Calculated properties

## fluorinated monoclinic ZrO2(-111), with 18.0 F per nm², top Zr atom (originally bonded to already come out onto the surface, 6.4 Å from its site, and has 6 F) carrying 4 acac (the surface has 4 F fewer), in a rebuilt form of the surface, 1.33 nm² cell
r2SCAN+rVV10 results
remark: a state may be metastable; crowded by its periodic images; includes a rearrangement of the surface; the surface has many rebuilt forms, and lower ones may exist; the surface is metastable, as it has a lower form
Bader partial charge on the zirconium atom: 2.77 e
Q_Bader(ligands, total): -2.46 e
displacement of the Zr atom toward the vacuum: 0.37 Å
shortest zirconium–surface bond length: 2.12 Å
remaining surface coordination of the Zr atom, ligands excluded: 1

## β-phase ZrF4(100), top Zr atom (originally bonded to 6 F) carrying 1 HCOO (the surface has 1 F fewer), 1.54 nm² surface cell
r2SCAN+rVV10 results
Bader partial charge on the zirconium atom: 2.89 e
Q_Bader(ligands, total): -0.65 e
displacement of the Zr atom toward the vacuum: 0.01 Å
shortest zirconium–surface bond length: 2.09 Å
remaining surface coordination of the Zr atom, ligands excluded: 5